Simulation summary

According to SCAN, orthorhombic C1 Si7 (Pmm2) (remark: doubtful: it includes the strain energy of another functional's geometry) has a ΔE$_{f}$ of 0.13 eV/atom.
According to DFT (r2SCAN), tetragonal Al2 Co3 Tl1 (P4/mmm) has a density of 9.403 g cm⁻³, a mean NN distance of 2.501 Å, an a of 2.873 Å, a c lattice constant of 9.307 Å and a ⟨d$_{NN}$⟩ (Tl site, 8-fold coordination) of 2.778 Å.
According to hybrid DFT (HSE06), Ta5Al (Cmmm) has an atomic volume of 17.7 Å3/atom.
At the hybrid DFT (HSE06) level, MgHg2Zn3S6 (P3m1) (at 0.5 GPa) shows an atomic volume of 22.2 Å3/atom.
At the MS2 level, rhombohedral Au1 La1 Pd1 Zn1 (R3m) (on the lattice of LaPdCuZn) shows an average DOS within approximately ±0.2 eV of the Fermi level of 0.482 states/eV per atom and a ⟨v$_{F}$⟩ of 5.808 10⁵ m/s.
According to HSEsol, hexagonal Mg1 Pd2 Zn3 (P6/mmm) has an average DOS within approximately ±0.2 eV of the Fermi level of 0.297 states/eV per atom.
According to hybrid DFT (HSE06), rhombohedral Ge9 Si1 (R3m) has a computed minimum vertical band gap of 0.861 eV and a reciprocal of the direction-averaged inverse hole effective mass of 0.090 m_e.
According to DFT (PBEsol), Mg2CdHgS3Se (Pm) has a lowest Γ-point phonon frequency excluding acoustic modes (imaginary reported as negative) of 27.13 cm^-1.
According to hybrid DFT (HSE06), half-Heusler LuNiSb (F-43m) (at 4 GPa) has a computed energy band gap of 0.37 eV.
At the r²SCAN+D3(BJ)-ATM level, RbTaF6 (Fm-3m) (+2% uniaxial strain along [001]) shows an atomic volume of 26.4 Å3/atom.
According to PET-OMAD-S (machine-learned potential), orthorhombic Ca1 Mg3 O4 (Cmmm) has a K$_{0}$ of 139 GPa.
According to AM05, TiPdSi (P63mc) has an atomic volume of 14.7 Å3/atom.